Simulation summary

crystal  symmetry  theory  calculated E_gap [eV]
MgK2H4  I4/mmm  GGA-PBEsol  3.34